Simulation summary

formula	symmetry	functional	chain–chain binding energy E_bind [meV/Å]	excess energy of a freestanding 1D chain over the lowest-energy crystal [meV/Å]
SeI3	C2/m	optB86b-vdW	190	190
TeBr2	P1	rev-vdW-DF2	186	224
As2TeSe2	C2/m	rev-vdW-DF2	413	418
ZrCl4	P2/c	optB86b-vdW	174	174